Computed values

crystal, case, functional, remark, quadrupole coupling C_Q of ⁷¹Ga [MHz]
amorphous InGaZnO4, "Ga atom (bonded to 5 O at 1.86 to 2.27 Å), defect-free, quenched sample 8", HSE06 on r2SCAN geometries, such values missed their lab check; a learned potential made the glass, -20.2